Computed values

| Compound | Case | Method | Remark | log10 of the uptake rate ratio of Mo(110) to Al2O3 at 150 °C | log10 of the uptake rate ratio of Mo(110) to Al2O3 at 250 °C | log10 of the uptake rate ratio of Mo(110) to Al2O3 at 350 °C |
|---|---|---|---|---|---|---|
| clean Mo(110) surface versus an a-Al2O3 surface with 7.2 OH groups per nm² | initial uptake of (cyclopentadienyl)indium with no inhibitor, partial pressure of the precursor: 10 Pa | transition-state theory on rev-vdW-DF2//r2SCAN+rVV10 (no better than guessing on published processes) | this method missed its lab check on sticking probabilities; first steps on ideal surfaces, not a film's selectivity; one patch of a glass that a learned potential made; the slab has a lower form; this approach missed its lab check on selectivity; uptake on Mo(110) may be too high | 2.8 | 3.0 | 3.1 |